Calculated properties

With MACE-MPA-0 (machine-learned potential), we obtain for cadmium incorporated on the silver sublattice (CdAg) in tetragonal Ca2AgAl7 [P-4m2] (1-in-4 replacement) a substitution energy of 0.34 eV.
With PBEsol, we obtain for ruthenium incorporated on the nickel sublattice (RuNi) in L12 MnNi3 (1-in-24 replacement) a substitution energy of 0.38 eV.
Calculations on tin incorporated on the germanium sublattice (SnGe) in triclinic La6SiGe2Se3 [P-1] (1-in-6 replacement) with r2SCAN+rVV10 yield a substitution energy of 0.49 eV.
With HSE06, we obtain for Br substituting for I in Ba2AgO6I [R-3] (1 in 4) (remark: doubtful: it includes the strain energy of another functional's geometry) a substitution energy of 4.57 eV.
Calculations on sulfur incorporated on the nitrogen sublattice (SN) (site 3 of 6) in triclinic In7N6As [P1] (1-in-12 replacement) with r²SCAN yield a substitution energy of -0.73 eV.
With PBEsol, we obtain for antimony incorporated on the titanium sublattice (SbTi) in B2 TiCo [Pm-3m] (1-in-16 replacement) a substitution energy of 0.40 eV.
Calculations on hafnium incorporated on the tungsten sublattice (HfW) (site 2 of 7) in orthorhombic W13Cr3 [Amm2] (1-in-26 replacement) with HSE06 yield a substitution energy of 0.25 eV.
With MACE-MPA-0 (machine-learned potential), we obtain for Zn substituting for Mg in MgIn2GeN4 [I-42m] (1 in 4) a substitution energy of 1.62 eV.
Calculations on rhenium incorporated on the chromium sublattice (ReCr) (12-fold site) in cubic Cr23C6 [Fm-3m] (1-in-23 replacement) with r2SCAN+rVV10 yield a substitution energy of 0.31 eV.
Calculations on arsenic incorporated on the nitrogen sublattice (AsN) (next to 3 Sc and 3 Zr) in rhombohedral Sc3Zr5N8 [R-3m] (1-in-16 replacement) with r2SCAN+rVV10 yield a substitution energy of 4.65 eV.
With PET-MAD-S 1.6 (machine-learned potential), we obtain for sulfur incorporated on the tellurium sublattice (STe) (3-fold site) in hexagonal Sb2Te [P-3m1] (1-in-12 replacement) (remark: doubtful: it includes the strain energy of another functional's geometry) a substitution energy of 0.03 eV.
Calculations on Sc substituting for Zr in Cs2ZrO3 [Cmcm] (1 in 6) with r2SCAN+D3(BJ) yield a substitution energy of 2.97 eV.
With PBEsol, we obtain for mercury incorporated on the silver sublattice (HgAg) in chalcopyrite AgGaSe2 (1-in-10 replacement) (remark: doubtful) a substitution energy of 0.67 eV.
With GAM, we obtain for silicon incorporated on the aluminum sublattice (Si(Al)) in rhombohedral Zr2V3Al [R-3m] (1-in-4 replacement) a substitution energy of -1.74 eV.
With SevenNet-l3i5 (machine-learned potential), we obtain for aluminum incorporated on the zinc sublattice (AlZn) in cubic ZnInSn [F-43m] (1-in-8 replacement) a substitution energy of 0.05 eV.
With MACE-MPA-0 (machine-learned potential), we obtain for germanium incorporated on the indium sublattice (GeIn) in hexagonal InBi [P-6m2] (1-in-18 replacement) a substitution energy of 0.46 eV.
Calculations on Cd substituting for Al (site 2 of 2) in Ga2Al3P5 [C2] (1 in 9) with PBEsol yield a substitution energy of 2.00 eV.
Calculations on magnesium incorporated on the gold sublattice (MgAu) in A15 Ta3Au [Pm-3n] (1-in-8 replacement) with PET-OMat-S (machine-learned potential) yield a substitution energy of 1.31 eV.
Calculations on cadmium incorporated on the titanium sublattice (CdTi) in orthorhombic ordered TiW0.5Mo0.5Se4 [Imm2] (1-in-4 replacement) with rVV10 yield a substitution energy of 3.08 eV.
Calculations on tellurium incorporated on the iodine sublattice (TeI) (next to 4 K and 2 Na) in orthorhombic ordered K0.6Na0.4I [Immm] (1-in-15 replacement) with HSE06 yield a substitution energy of 2.45 eV.
Calculations on magnesium incorporated on the sodium sublattice (MgNa) (site 1 of 2) in rhombohedral KNa2LaCl6 [R3] (1-in-6 replacement) with PBEsol yield a substitution energy of 1.95 eV.
With r2SCAN+rVV10, we obtain for antimony incorporated on the germanium sublattice (SbGe) (next to 4 Si) in tetragonal ordered Si0.5Ge0.5 [P-4m2] (1-in-32 replacement) (remark: doubtful: it includes the strain energy of another functional's geometry) a substitution energy of 0.98 eV.
With r2SCAN+SOC, we obtain for antimony incorporated on the silicon sublattice (SbSi) (site 1 of 5) in monoclinic CoNi4Si10 [C2/m] (1-in-30 replacement) (remark: doubtful: it includes the strain energy of another functional's geometry) a substitution energy of 2.19 eV.
Calculations on sulfur incorporated on the boron sublattice (SB) in hexagonal ZrFe3B2 [P6/mmm] (1-in-12 replacement) with PBEsol yield a substitution energy of -0.25 eV.
With HSE06, we obtain for Ga substituting for Pd (site 1 of 4) in Pd20Te7 [R-3] (1 in 20) a substitution energy of -0.20 eV.
With PBEsol, we obtain for tellurium incorporated on the arsenic sublattice (TeAs) (next to 3 Al and 1 In) in orthorhombic In4Al3As7 [Imm2] (1-in-14 replacement) (remark: doubtful) a substitution energy of 0.75 eV.
With PBEsol, we obtain for arsenic incorporated on the cobalt sublattice (AsCo) in fct CoPt (1-in-16 replacement) a substitution energy of 0.16 eV.
Calculations on aluminum incorporated on the cadmium sublattice (AlCd) in tetragonal NaCdSb [P4/nmm] (1-in-8 replacement) with PBEsol (remark: doubtful) yield a substitution energy of 0.35 eV.
With PET-OMAD-S (machine-learned potential), we obtain for indium incorporated on the tin sublattice (InSn) in cubic IrSn2 [Fm-3m] (1-in-16 replacement) a substitution energy of 0.20 eV.
Calculations on oxygen incorporated on the nitrogen sublattice (ON) (next to 2 Ge and 2 Si) in orthorhombic ordered Sn0.5GeSi1.5N4 [Imm2] (1-in-16 replacement) with HSE06 (remark: doubtful: it includes the strain energy of another functional's geometry) yield a substitution energy of -0.19 eV.
Calculations on Nb substituting for Ti in TiCo2Ga [Fm-3m] (1 in 8) with PBEsol yield a substitution energy of 0.89 eV.
Calculations on fluorine incorporated on the oxygen sublattice (FO) (4-fold site) in orthorhombic MgCu2O3 [Pmmn] (1-in-24 replacement) with PBEsol yield a substitution energy of -0.55 eV.